DFT results

Q: What does PBEsol give for NbMoN (P4/nmm)?
A: The average volume per atom is 12.2 A^3/atom.

Q: What does PBEsol give for BeCdHg3S5 (R3m)?
A: The average volume per atom is 22.9 A^3/atom.